rocksalt potassium fluoride | BLYP | electronic permittivity: 1.93; vs lab value: electronic permittivity = 1.85 (square of refractive index)
rock-salt RbBr [Fm-3m] | revPBE+D3 | electronic permittivity: 2.45; vs lab value: electronic permittivity = 2.33 (rock-salt, square of optical refractive index)
beryllium orthosilicate [R-3] | PBEsol | electronic permittivity: 2.91
lithium orthomolybdate [R-3] | revPBE | electronic permittivity: 2.72
wurtzite zinc monosulfide [P6<sub>3</sub>mc] | r²SCAN0 | electronic permittivity: 4.88; vs lab value: ZnS (phase not stated): electronic permittivity = 5.2
B1 muriate of potash | r²SCAN+rVV10 | electronic permittivity: 2.29; vs lab value: electronic permittivity = 2.22 (from squared refractive index)
Y-211 [Pnma] | B3LYP | electronic permittivity: 4.19
1T-ZrS2 [P-3m1] | HSE06 | electronic permittivity: 6.23; vs lab value: electronic permittivity = 9.23 (in the basal plane, infrared reflectivity)
BaEu<sub>2</sub>ZnO<sub>5</sub> [Pnma] | PBE0 | electronic permittivity: 4.16
bixbyite diindium trioxide [Ia-3] | PBE0 | electronic permittivity: 4.01; vs lab value: electronic permittivity = 3.95
Sr3Ga3TaSi2O14 [P321] | LDA | electronic permittivity: 3.50
indium monobromide [Cmcm] | B3LYP (remark: it relaxed far from the starting structure) | electronic permittivity: 2.76; vs lab value: electronic permittivity = 6.5